First-principles data

With PBE+D3, we obtain for orthorhombic BeSiCO (Amm2) (remark: doubtful: it includes the strain energy of another functional's geometry) a total energy with respect to the I212121-ordered phase of 76.16 meV/atom.
With DFT (PBEsol), we obtain for In2Ga3AlP6 (Cm) an electron effective mass m* of 0.15 m_0.
With DFT-LDA, we obtain for a sheet of ZrS2 an electron affinity (EA) of 5.48 eV.
Calculations on triclinic TaNbO₅ (P1) (33% unlike-species pairs, P1 ordering) with rSCAN (remark: doubtful: it includes the strain energy of another functional's geometry) yield a formation energy per atom of -2.92 eV atom⁻¹.
Calculations on InWO3 (Pm-3m) (started as Pm-3m) with DFT (PBE) yield a cell volume per atom of 12.9 Å³/atom.
With DFT (PBE), we obtain for trigonal GeSi₄C₄Sn (P3m1) (under biaxial strain of -1.6% in the (11-20) plane) a cell length a of 3.278 angstrom, a c of 13.96 angstrom, a mass density of 4.431 g/cm³, a mean nearest-neighbour distance of 1.948 angstrom, a shortest Ge–X distance (X in the first shell) of 2.277 angstrom and a longest Ge–neighbour distance in the first coordination sphere of 2.380 angstrom.
With RPBE, we obtain for orthorhombic Mg₃B₅C (Amm2) a D(E) averaged from about 0.2 eV below to about 0.2 eV above E_F of 0.152 states/eV per atom.
Calculations on SrNbBiS6 (P312) with DFT (r2SCAN) yield a D(E) averaged from about 0.2 eV below to about 0.2 eV above E_F of 0.412 states/eV per atom.